{"formula": "non-crystalline Si3N4 with 4.3 surface NH2 and 4.3 surface NH per square nanometer", "case": "reaction MoOF4 → MoOF3* + F* at a full inhibitor layer of acetic acid (bound by AcOH + NH2* → C2H3O2* + NH3; 4.3 per nm²), less one molecule per cell,, 1.16 nm² slab cell, gas phase at 10 Pa", "xc": "transition-state theory on optB88-vdW//r2SCAN+rVV10", "remark": "not checked against measurements; from a constrained structure, not a true saddle; its edge-sharing tetrahedra may be unusually reactive; one patch of a glass that a learned potential made; the slab has a lower form; the true top may be higher; with estimated vibrations", "log10[k(400 °C)/s⁻¹] for the adsorbed precursor state reacting": 4.7}
{"formula": "amorphous HfO2 with 6.7 OH/nm²", "case": "reaction O-H* + Hf(MeCp)2Me(OMe) → O-Hf(MeCp)2(OMe)* + CH4 (Hf(MeCp)2Me(OMe) = methoxo(methyl)bis(methylcyclopentadienyl)hafnium) at a full inhibitor layer of bis(dimethylamino)dimethylsilane (bound by SiMe2(NMe2)2 + H* → SiC4H12N* + C2H7N; 1.7 per nm²), less one molecule per cell,, 1.19 nm² slab cell, gas phase at 10 Pa", "xc": "transition-state theory on HSE06-D3(BJ)//r2SCAN+rVV10", "remark": "not checked against measurements; a spectator ligand has slipped on or left its metal; one patch of a glass that a learned potential made; with estimated vibrations", "log10[k(250 °C)/s⁻¹] for the adsorbed precursor state reacting": -5.6}
{"formula": "methylated a-SiO2 slab modeling SiOCH, bearing 2.8 Si-CH3 groups and 1.4 OH groups per nm²", "case": "reaction [CH2O3S]H* + RuO4 → [CH2O3S]ORuO2(OH)* at a full inhibitor layer of methanesulfonic acid (bound by MeSO3H + OH* → CH3SO3* + H2O; 0.7 per nm²), 1.45 nm² slab cell, gas phase at 10 Pa", "xc": "transition-state theory on rev-vdW-DF2//r2SCAN+rVV10", "remark": "not checked against measurements; an unconfirmed saddle; one patch of a glass that a learned potential made; the slab may have a lower form; with estimated vibrations", "log10[k(250 °C)/s⁻¹] for the adsorbed precursor state reacting": -2.2}
{"formula": "bare tungsten(110)", "case": "reaction Mo(CO)6 → Mo(CO)5* + CO* at a full inhibitor layer of butylphosphonic acid (bound by BuPO3H2 → PC4H10O3* + ½ H2; 5.4 per nm²), 1.48 nm² slab cell, gas phase at 10 Pa", "xc": "transition-state theory on optB88-vdW//r2SCAN+rVV10", "remark": "not checked against measurements; a structure isn't fully relaxed; an inhibitor lifts off the surface, over an unknown barrier; from a constrained structure, not a true saddle; includes a rearrangement of the surface; the inhibitors move aside, over an unknown barrier; with estimated vibrations", "log10[k(250 °C)/s⁻¹] for the adsorbed precursor state reacting": -42.5}
{"formula": "amorphous Al2O3 with 7.2 OH/nm²", "case": "reaction O-H* + HfCl4 → O-HfCl3* + HCl at a full inhibitor layer of butylphosphonic acid (bound by BuPO3H2 + OH* → PC4H10O3* + H2O; 5.4 per nm²), less one molecule per cell,, 1.11 nm² slab cell, gas phase at 10 Pa", "xc": "transition-state theory on ωB97M-V//r2SCAN+rVV10", "remark": "not checked against measurements; from a constrained structure, not a true saddle; one patch of a glass that a learned potential made; the products lie above the transition state; the reference layer relaxed to a lower form; the slab has a lower form; the top may be a constrained point on the way into the layer; with estimated vibrations", "log10[k(250 °C)/s⁻¹] for the adsorbed precursor state reacting": 5.5}
{"formula": "bare ruthenium(0001)", "case": "reaction [C6H5N]H* + HfCp(NMe2)3 → [C6H5N]Hf(C5H5)(NMe2)2* + HNMe2 (HfCp(NMe2)3 = (cyclopentadienyl)tris(dimethylamido)hafnium) at a full inhibitor layer of aniline (bound by aniline → C6H6N* + ½ H2; 1.9 per nm²), 1.57 nm² slab cell, gas phase at 10 Pa", "xc": "transition-state theory on optB88-vdW//r2SCAN+rVV10", "remark": "not checked against measurements; with estimated vibrations", "log10[k(250 °C)/s⁻¹] for the adsorbed precursor state reacting": 2.2}